Q: What does r²SCAN give for monoclinic SrYF5 in C2/c, monoclinic?
A: The enthalpy of formation is -4.39 eV/atom.